When Ta2GaSb3 (P-4m2, no. 115) is calculated with r2SCAN meta-GGA, the E_form is -0.1 eV/atom.
When BaW2O6 (Cmcm, no. 63) is calculated with r2SCANh, the E_form is -2.5 eV/atom.
When Na6PdF8 (Fm-3m, no. 225) is calculated with HSE06 hybrid DFT, the E_form is -2.5 eV/atom.
When La3BiTe2 (Cmmm, no. 65) is calculated with r2SCAN+rVV10, the E_form is -1.7 eV/atom.
When CaLaMnNbO6 (Pc, no. 7) is calculated with r2SCAN meta-GGA, the E_form is -3.1 eV/atom.
When Ti6Ga2H (Fm-3m) is calculated with r2SCAN meta-GGA, the E_form is -0.4 eV/atom.
When TlIn4 (I4/m, no. 87) is calculated with r2SCAN+rVV10, the E_form is 0.0 eV/atom.
We ran vdW-DF3-opt2 on Ta2Te3 (C2/m) and found that its E_form is -0.3 eV/atom.